Task: estimate the r²SCAN+rVV10 result for SnGeSeTe (P2<sub>1</sub>/m, No. 11).
Answer: distance from tellurium to the closest atom in its first coordination shell 2.786 Å and distance from Te to its farthest first-shell neighbor 2.919 Å